DFT results

Nb3Ge(100)/Ca3VN3(100) / r2SCAN+rVV10 with HSE06 band edges (remark: this method failed a lab check: a barrier's change between two metals on one substrate) / φ_Bn 0.894 eV / φ_Bp 1.01 eV
Si0.09375Ge0.90625/Hg0.3125Zn0.6875S0.375Se0.625 on Ge(110) / HSE06 + spin-orbit coupling / E_v(first layer) - E_v(second layer) 1.27 eV / computed E_g(first layer) 0.749 eV / computed E_g(second layer) 1.54 eV
cubic GeTe(100) on a SiC(110) [F-43m] substrate / r2SCAN+rVV10 with HSE06 band edges / E_v(film) - E_v(substrate) 2.13 eV / E_c(film) - E_c(substrate) 0.192 eV
P-3m1 AgScSe2(10-10) on Pmc21 AlGaN2(110) [wurtzite (10-10)] / r2SCAN+rVV10 with HSE06 band edges / E_v(film) - E_v(substrate) 1.89 eV / E_c(film) - E_c(substrate) -1.15 eV
rhombohedral Ga3Ru3Co2 (space group R3m) / r2SCAN / highest magnetic moment on any atom 1.64 μ_B / volume magnetization μ_0M 0.00 T / magnitude of the spin polarization at the Fermi level 0.00 % / energy change from FM to the most stable non-FM ordering -56 meV per magnetic atom
Ca4P2O(001)/BaSnO3(100) / r2SCAN+rVV10 / separation work 2.09 J/m² / minimum distance across the interface d_min 2.32 Å / interface dipole barrier 0.134 eV
MgSe(100)/BaO(100) / r2SCAN+rVV10 / separation work 0.756 J/m² / minimum distance across the interface d_min 2.27 Å / interface dipole barrier 3.95 eV
PtCoO2(0001)/Y2C(10-14), coincidence cell 3 / r2SCAN+rVV10 / separation work 4.87 J/m² / minimum distance across the interface d_min 2.06 Å / CPD 2.23 eV